Formula	Case	Theory	Remark	Result
polar orthorhombic (space group No. 29) HfO2 co-substituted with Gd (6.25% of cation sites) and Sc (6.25% of cation sites) plus compensating O-site vacancies (3.12% of O sites)	stress-free, one quasi-random Hf28Gd2Sc2O62 cell, single domain, axis 1 the long one and 3 along the polarization as counted from fluorite	PBEsol	not checked against measurements	piezoelectric coefficient d33 -1.8 pm/V; piezoelectric coefficient d31 -1.1 pm/V; piezoelectric coefficient d32 -2.2 pm/V; piezoelectric coefficient d15 -0.8 pm/V; piezoelectric coefficient d24 8.1 pm/V; effective piezoelectric coefficient d33,f of a clamped film along c -2.91 pm/V
amorphous SiO2 surface with 1.4 free OH/nm²	etch step (*O)3Si(OH) + HF(g) + H2O(g) → (*O)2SiF(OH) + *OH + H2O(g) (HF breaking the Si-O back bond, with H2O as the proton's relay), at the Si that starts bonded to O at 1.62, O at 1.63, O at 1.65 and O at 1.66 Å, whose 1.66 Å bond breaks, 1.45 nm² cell	RPBE//r2SCAN+rVV10	not checked against measurements; one patch of a glass that a learned potential made; one site of one small amorphous model; the surface is metastable, as it has a lower form	reaction energy before product desorption (relative to isolated reactants) -1.54 eV
Si–O bond cleavage in Si(OH)2F-OSi(OH)3 (SiO2 cluster model) by HF with HCl in aqueous solution	3 further explicit waters, etchant at 1 mol/L, its parts already together, associative path	r2SCAN-D4/SMD//B3LYP-D4	this method missed its lab check	ΔGRC relative to isolated reactants (T = 25 °C) 5.3 kJ mol⁻¹; Gibbs free energy of the first transition state (Si-F bond formation and H transfer) relative to the separated reactants at 25 °C 33.2 kJ mol⁻¹; free energy of intermediate 1 (adduct) at 25 °C with respect to the separated reactants 20.1 kJ mol⁻¹; Gibbs free energy of the second intermediate (adduct) relative to the separated reactants at 25 °C 18.7 kJ mol⁻¹; Gibbs free energy of TS3 (Si-O bond cleavage) relative to the separated reactants at 25 °C 29.1 kJ mol⁻¹; Gibbs free energy of the product complex relative to the separated reactants at 25 °C 1.3 kJ mol⁻¹
adsorbed N atom on the Si-terminated TiSi(210) surface (b < c < a)	-	r2SCAN+rVV10//rev-vdW-DF2	the same calculation in rev-vdW-DF2 missed its lab check	formation energy referenced to gas-phase NH3 and H2 -0.29 eV